DFT results

tetragonal MoSi2 (I4/mmm), Au diffusion by exchange with a vacancy, on Si's site, paired with a vacancy of Si; r2SCAN meta-GGA; net atomic charge of Au from Bader analysis, lowest-energy state: -0.87 e; magnetic moment of Au in the lowest-energy state: 0.0 Bohr magnetons; defect-induced volume change upon relaxation, lowest-energy state: 5.2 Å³; d_min(Au-Si) in the lowest-energy configuration: 2.50 angstrom; d_min(Au-Mo) in the lowest-energy configuration: 2.65 angstrom